Simulation summary

| Formula | System | Method | Remark | ¹⁷O C_Q [MHz] |
|---|---|---|---|---|
| amorphous phase of InGaZnO$_{4}$ (270 K/ps quench) | O atom (bonded to 3 Ga; 2.22 Å from the defect) at an O vacancy holding one H (charge -1; as H on metal; the missing O was bonded to 2 In and 2 Ga; nearest metals Ga at 1.8 Å, Ga at 2.3 Å, In at 2.5 Å, Zn at 3.4 Å and In at 3.5 Å) | HSE06 on r2SCAN geometries | such values missed their lab check; a learned potential made the glass; the structure isn't a minimum in HSE06; it may ionize in a larger cell; metals trap two of the electrons, and in HSE06 such forms are almost never as stable as charge +1; includes a lasting rearrangement of the glass | 5.32 |